Computed values

[r²SCAN] Mg2Ru2SnGe (No. 99): width of hyperbolic range = 0.02 eV, mean interband ε2 from 800 to 2500 nm = 21
[r²SCAN] Pd2AuSe3 (No. 164): width of hyperbolic range = 0.00 eV, mean interband ε2 from 800 to 2500 nm = 31
[r²SCAN] Zr2Ti (Pnma): width of hyperbolic range = 0.00 eV, mean interband ε2 from 800 to 2500 nm = 56
[r²SCAN] Ag6ZnGa8 (No. 148): width of hyperbolic range = 0.00 eV, mean interband ε2 from 800 to 2500 nm = 69
[r²SCAN] V12CoSi3 (No. 47): width of hyperbolic range = 0.00 eV, mean interband ε2 from 800 to 2500 nm = 63
[r²SCAN] Sc2MgAl5 (No. 38): width of hyperbolic range = 0.00 eV, mean interband ε2 from 800 to 2500 nm = 37
[r²SCAN] Ca4NiSn8 (No. 25): width of hyperbolic range = 0.00 eV, mean interband ε2 from 800 to 2500 nm = 55
[r²SCAN] Mg14NiCu (Amm2): width of hyperbolic range = 0.00 eV, mean interband ε2 from 800 to 2500 nm = 61